Calculations on thermal ALD of Ir on Ir(111) from IrH(PF3)4, then O3, then H2 (doses: 10 Pa for 2 s then 100 Pa for 10 s then 100 Pa for 10 s, with 5 s purges) with a mean-field microkinetic model on rev-vdW-DF2 (worse than guessing on published processes) (remark: this model missed its lab check; saturation is unsure, as dense layers rebuild the surface; etching; that may be false, as this functional puts deposition too far uphill; etching may be this functional's error) yield a net Ir growth per cycle at 400 °C of -1.6 atoms/nm².